[rev-vdW-DF2] Cu(111) (clean surface), ordered monolayer of the alkyne C10H18 (R-C≡CH → RCC* + ½ H2, R = octyl), 4.55 molecules per nm², 1 per cell (remark: this kind of calculation missed its lab check; such tilts were far too large): tilt of the tails from the surface normal = 42 degrees
[rev-vdW-DF2] Ru(0001) (clean surface), ordered monolayer of the carboxylic acid C12H24O2 (R-COOH → RCOO* + ½ H2, R = undecyl), 5.29 molecules per nm², 1 per cell (remark: this kind of calculation missed its lab check; such tilts were far too large): tilt of the tails from the surface normal = 14 degrees
[rev-vdW-DF2] Mo(110) (clean surface), ordered monolayer of the thiol C11H24OS (R-SH → RS* + ½ H2, R = 11-hydroxyundecyl), 4.77 molecules per nm², 1 per cell (remark: this kind of calculation missed its lab check; such tilts were far too large): tilt of the tails from the surface normal = 35 degrees
[rev-vdW-DF2] W(110) (clean surface), ordered monolayer of the phosphonic acid C4H11O3P (R-PO(OH)2 → RPO3H* + ½ H2, R = butyl), 3.54 molecules per nm², 1 per cell (remark: this kind of calculation missed its lab check; such tilts were far too large): tilt of the tails from the surface normal = 62 degrees
[rev-vdW-DF2] pristine (0001) face of the α polymorph of Al2O3, ordered monolayer of the carboxylic acid C12H24O3 (R-COOH → RCOO* + H*, R = 11-hydroxyundecyl, H* on a surface anion), 5.11 molecules per nm², 1 per cell (remark: this kind of calculation missed its lab check; such tilts were far too large): tilt of the tails from the surface normal = 31 degrees
[rev-vdW-DF2] bare monoclinic WO3(001), ordered monolayer of the thiol C6H6S (R-SH → RS* + H*, R = phenyl, H* on a surface anion), 1.84 molecules per nm², 1 per cell (remark: this kind of calculation missed its lab check; such tilts were far too large; protons moved, so the layer isn't quite the equation's product): tilt of the tails from the surface normal = 56 degrees
[rev-vdW-DF2] bare (-111)-oriented monoclinic HfO2 surface, ordered monolayer of the phosphonic acid C6H6F9O3P (R-PO(OH)2 → RPO3H* + H*, R = 1H,1H,2H,2H-perfluorohexyl, H* on a surface anion), 2.29 molecules per nm², 1 per cell (remark: this kind of calculation missed its lab check; such tilts were far too large; protons moved, so the layer isn't quite the equation's product): tilt of the tails from the surface normal = 61 degrees
[rev-vdW-DF2] hydroxylated α-quartz SiO2(0001) (9.7 geminal silanols/nm²), ordered monolayer of the silanetriol C10H7F17O3Si (O-H* + R-Si(OH)3 → O-Si(OH)2R* + H2O, R = 1H,1H,2H,2H-perfluorodecyl), 2.44 molecules per nm², 1 per cell (remark: this kind of calculation missed its lab check; such tilts were far too large; the silanes aren't cross-linked): tilt of the tails from the surface normal = 56 degrees
[rev-vdW-DF2] Ge(100)-(2×1), with one H on each dimer atom, ordered monolayer of the alkyne C14H26 (Ge-H* + R-C≡CH → Ge-CH=CHR*, R = dodecyl), 3.13 molecules per nm², 1 per cell (remark: this kind of calculation missed its lab check; such tilts were far too large): tilt of the tails from the surface normal = 58 degrees
[rev-vdW-DF2] bare Co(0001), ordered monolayer of the phosphonic acid C8H19O3P (R-PO(OH)2 → RPO3* + H2, R = octyl), 3.81 molecules per nm², 1 per cell (remark: this kind of calculation missed its lab check; such tilts were far too large): tilt of the tails from the surface normal = 47 degrees
[rev-vdW-DF2] bare Cu2O(111) surface, ordered monolayer of the phosphonic acid C10H6F17O3P (R-PO(OH)2 → RPO3H* + H*, R = 1H,1H,2H,2H-perfluorodecyl, H* on a surface anion), 3.23 molecules per nm², 1 per cell (remark: this kind of calculation missed its lab check; such tilts were far too large; a non-stoichiometric surface may be more stable; includes a rearrangement of the surface): tilt of the tails from the surface normal = 39 degrees
[rev-vdW-DF2] bare (101) surface of anatase TiO2, ordered monolayer of the carboxylic acid C19H38O2 (R-COOH → RCOO* + H*, R = octadecyl, H* on a surface anion), 2.58 molecules per nm², 1 per cell (remark: this kind of calculation missed its lab check; such tilts were far too large): tilt of the tails from the surface normal = 63 degrees
[rev-vdW-DF2] bare (-111)-oriented monoclinic ZrO2 surface, ordered monolayer of the carboxylic acid C9H18O2 (R-COOH → RCOO* + H*, R = octyl, H* on a surface anion), 2.25 molecules per nm², 1 per cell (remark: this kind of calculation missed its lab check; such tilts were far too large): tilt of the tails from the surface normal = 80 degrees
[rev-vdW-DF2] Ag(111) (clean surface), ordered monolayer of the phosphonic acid C4H11O3P (R-PO(OH)2 → RPO3H* + ½ H2, R = butyl), 3.47 molecules per nm², 1 per cell (remark: this kind of calculation missed its lab check; such tilts were far too large): tilt of the tails from the surface normal = 65 degrees
[rev-vdW-DF2] β-Si3N4(0001) surface with 6.0 OH/nm² and 6.0 NH/nm², ordered monolayer of the silanetriol C18H40O3Si (O-H* + R-Si(OH)3 → O-Si(OH)2R* + H2O, R = octadecyl), 2 molecules per nm², 1 per cell (remark: this kind of calculation missed its lab check; such tilts were far too large; the silanes aren't cross-linked): tilt of the tails from the surface normal = 69 degrees